DFT results

Within HSE06@PBE, a freestanding sheet of Sb3InSe2Te4 (uniaxial strain ε_yy = +1.5%, y in-plane and ⊥ shortest lattice vector) (remark: doubtful) is found to have an E_vac − E_VBM of 5.18 eV.
Within LDA, a freestanding sheet of Bi4S3Te3 (+3% in-plane uniaxial strain perpendicular to the shortest lattice vector, other dimensions fixed) (remark: doubtful) is found to have an E_vac − E_VBM of 5.59 eV.
A freestanding sheet of GeInSbTe4 (lattice fixed to that of GeBiSbTe4) was studied in LDA (remark: doubtful), where its E_vac − E_VBM equals 5.50 eV.
Within PBEsol, a freestanding sheet of In5GaS6 (lattice fixed to that of In5GaSe6) (remark: doubtful) is found to have an E_vac − E_VBM of 6.08 eV.
A sheet of MgSnS2 (+1% uniaxial strain along a shortest lattice vector) was studied in HSE06@PBE (remark: doubtful), where its E_vac − E_VBM equals 6.61 eV.
Within PBE, a freestanding sheet of PbCl2 is found to have an E_vac − E_VBM of 7.36 eV.
A freestanding sheet of InTe (lattice fixed to that of InSe) was studied in PBE+D4, where its E_vac − E_VBM equals 4.42 eV.
Within HSEsol, a freestanding sheet of CrCl3 is found to have an E_vac − E_VBM of 8.49 eV.